First-principles data

* amorphous Ga-Zn oxide (Ga:Zn = 5:1), Ga atom (bonded to 4 O; 3.37 Å from the defect) at interstitial H (charge +1; as a hydroxyl; nearest metals Ga at 2.3 Å, Ga at 2.4 Å, Ga at 2.5 Å, Ga at 2.6 Å and Ga at 3.4 Å): r2SCAN (remark: such values missed their lab check; a learned potential made the glass; includes a lasting rearrangement of the glass) quadrupole interaction constant C_Q of the ⁷¹Ga nucleus 20.0 MHz, electric field gradient asymmetry parameter 0.51
* amorphous In-Ga oxide (In:Ga = 1:5), Ga atom (neighbours O at 1.83, 1.85 and 1.87 Å; H at 1.52 Å; nearest metal Ga at 2.83 Å; 1.52 Å from the defect) at an O vacancy holding two H (charge 0; as two H on metals; the missing O was bonded to 3 Ga; nearest metals Ga at 1.9 Å, Ga at 1.9 Å, Ga at 2.1 Å, Ga at 3.1 Å and Ga at 3.6 Å): LAK on r²SCAN geometries (remark: such values missed their lab check; a learned potential made the glass) quadrupole interaction constant C_Q of the ⁷¹Ga nucleus -30.6 MHz, electric field gradient asymmetry parameter 0.68